DFT results

evGW0@PBEsol gives B4 C1 Cl6 O1 in #160 (under an applied pressure of 1 GPa) a theoretical band gap of 7.04 eV.

DFT-PBEsol gives SrCaY4O8 (strontium calcium yttrium oxide) in #38 a CBM effective mass of 0.75 m_e.

MS-B86bl predicts that CoPdNi2Si4 (cobalt palladium nickel silicide) in #6 (-1.5% (001) biaxial strain) has a volume per atom of 12.3 A^3/atom.

PET-OMat-S (machine-learned potential) gives the Pd-Au-Ag-Sn compound PdAuAg2Sn6 in #3 (-1.6% strain applied along the [100] axis) (remark: doubtful: it relaxed to a cell whose proportions differ from the given one's by over 8%) a volume per atom of 24.0 A^3/atom.

DFT-PBEsol predicts that the Yb-Au compound YbAu2 in #227 has a K_0 of 103 GPa.

DFT-PBEsol gives Rb3KCu2Sb2 (rubidium potassium copper antimonide) in #6 (-2.4% strain applied along the [100] axis) an energy relative to the unstrained structure of 0.723 meV per atom and a uniaxial stress σ (positive in tension) of -0.260 GPa.

DFT-HSE06 predicts that Sr4Zr3O10 in I4/mmm (+2% uniaxial strain along [110]) has a theoretical band gap of 4.69 eV.

AK13 predicts that RbK4CuAs2 (rubidium potassium copper arsenide) in #166 (with the lattice vectors of RbK4CuSb2) has a CBM effective mass of 0.48 m_e.